Calculated properties

| crystal | symmetry | system | theory | remark | isotropic ¹⁴N hyperfine coupling a [MHz] | axial ¹⁴N hyperfine coupling b (A∥ = a + 2b) [MHz] |
|---|---|---|---|---|---|---|
| beta-Si3N4 | P63/m | vacancy of N, charge +2, spin 1/2, on the N site with 3 Si at a mean 1.73 Å, about Cs symmetry, nucleus: N with 3 Si at 1.68 to 1.76 Å, 1.68 Å from the atom with the most spin, mean of 4 alike | r²SCAN on HSE06 geometries | this charge is never the stable one; in a test radical the isotropic part was over 25% off the all-electron value | 5.14 | 1.27 |